Calculated properties

| formula | system | functional | remark | ¹⁷O C_Q [MHz] | quadrupole asymmetry parameter η |
|---|---|---|---|---|---|
| a-InGaZnO4 at a low density of 5.53 g/cm³ | O atom (neighbours Zn at 1.98 Å (which has 4 O), Zn at 1.99 Å (4 O), In at 2.08 Å (5 O), In at 2.38 Å (4 O); 3.69 Å from the defect) at an O vacancy holding one H (charge -1; as H on metal; the missing O was bonded to 3 In and 1 Zn; nearest metals In at 1.7 Å, Zn at 2.0 Å, In at 2.5 Å, In at 2.7 Å and In at 2.8 Å) | LAK on r2SCAN geometries | such values missed their lab check; a learned potential made the glass; it may ionize in a larger cell; metals trap two of the electrons, and in HSE06 such forms are almost never as stable as charge +1 | 2.57 | 0.25 |